Simulation summary

- amorphous InGaZnO4 with a low mass density of 5.53 g cm⁻³, O atom (neighbours Ga at 1.88 Å (which has 4 O), In at 2.04 Å (4 O), In at 2.07 Å (5 O); 2.35 Å from the defect) at an O vacancy (charge +2; the missing O was bonded to 2 In and 1 Ga; nearest metals In at 2.1 Å, In at 2.5 Å, Ga at 2.6 Å, Ga at 3.2 Å and Zn at 3.6 Å), smeared by 1 eV, energy axis anchored to the peak position measured for ZnO: LAK with a full core hole on r2SCAN geometries (remark: such values missed their lab check; a learned potential made the glass; includes a lasting rearrangement of the glass) peak energy of the O K-edge absorption (5th of 5 peaks) 544.6 eV
- amorphous In-Ga-O with In:Ga = 1:5, O atom (neighbours Ga at 1.79 Å (which has 4 O), In at 2.00 Å (4 O); 2.5 Å from the defect) at an O vacancy (charge +2; the missing O was bonded to 4 Ga; nearest metals Ga at 2.2 Å, Ga at 2.3 Å, Ga at 3.1 Å, Ga at 3.1 Å and Ga at 3.1 Å), smeared by 1 eV, energy axis anchored to the peak position measured for ZnO: r2SCAN with half a core hole (remark: such values missed their lab check; a learned potential made the glass; includes a lasting rearrangement of the glass) peak energy of the O K-edge absorption (5th of 5 peaks) 545.5 eV